With N12-SX, we obtain for tetragonal H₂Sr₂Te(100) [I4/mmm] (thickness t = 8.2 Å) an E_vac − E_VBM of 2.65 eV.
With LDA, we obtain for cubic AgLaYZn(110) [F4̄3m] (thickness t = 12.9 Å) a workfunction of 3.36 eV.
Calculations on monoclinic Ga₂In₂S₅Se(100) [C2] (thickness t = 18.6 Å) with r2SCAN (remark: doubtful: two programs disagree under PBEsol) yield a surface energy γ of 0.05 J/m^2.
Calculations on a neutral vacant N site (VN) (next to 3 In and 3 Sc) in rhombohedral AlIn₂N₄Sc [R3̄m] (32 atoms per supercell) with PBEsol (remark: doubtful: the moment doesn't fit the electron count, so bands are partly filled on this k-mesh) yield a net spin magnetization integrated over the cell of 0.865 μB and a maximum local spin moment of 0.079 μB.
With EAM (force field), we obtain for tetragonal Pd₃Zr [I4/mmm] an elastic tensor component C44 of 50.77 GPa, a ν (Hill average) of 0.428, a v_L (polycrystal) of 4.397 km s⁻¹, a transverse elastic wave velocity in the polycrystal of 1.556 km s⁻¹ and a θ_D from elastic constants of 204.2 K.
Calculations on monoclinic In₂NO₂PZn₂ [Pm] with r2SCAN+D3(BJ) (remark: doubtful: it includes the strain energy of another functional's geometry) yield a formation energy from the elements of -0.81 eV atom⁻¹.
Calculations on a neutral vacant W site (VW) (site 2 of 3) in trigonal C₂N₃Ti₂W₃ [P3m1] (40 atoms per supercell) with BLYP (remark: doubtful) yield a net spin magnetization integrated over the cell of 0.014 μB.
Calculations on neutral Fe on the Ti site (FeTi) in trigonal Al₃FeSi₂Ti₃ [P31m] (27 atoms per supercell) with r2SCAN (remark: doubtful: the cells may be in different spin or electronic states, so their differences needn't come from the stated change) yield a DOS near E_F (about ±0.4 eV) of 0.572 states/eV per atom.
With HSE06, we obtain for Cd substituting for Sc (site 1 of 4) in Sc4HfTiO10 [Cm] (1 in 12) a substitution energy of 9.16 eV.
With PBEsol, we obtain for monoclinic AlAs₃In₂(100) [C2] (thickness t = 6.3 Å) an E_vac − E_VBM of 5.06 eV.
Calculations on triclinic CsS₃(010) [P1̄] (thickness t = 9.1 Å) with r2SCAN yield an E_vac − E_VBM of 4.35 eV.
With r2SCAN, we obtain for a neutral vacant O site (VO) in cubic Ba₄Cu₃O₆Se [Im3̄m] (28 atoms per supercell) a DOS near E_F (about ±0.4 eV) of 0.206 states/eV per atom.